Simulation summary

Crystal & Symmetry & System & Theory & Result \\
\hline
elemental silicon (Si) & - & P interstitial (P$_{\mathrm{i}}$) & HSE06 & (1+/0) level relative to the valence band maximum 0.47 eV; donor ionization energy (1+/0) 0.68 eV; acceptor ionization energy (0/1−) 0.66 eV; (0/1−) level's depth below the conduction band minimum 0.49 eV \\
Pd2IrTe2 & Ibam & 193Ir Mössbauer spectrum & r²SCAN & iridium quadrupole splitting Δ 1.08 mm/s; iridium electric field gradient (V$_{zz}$) 6.30 ×10²¹ V/m²; electric field gradient asymmetry η at the iridium nucleus 0.86 \\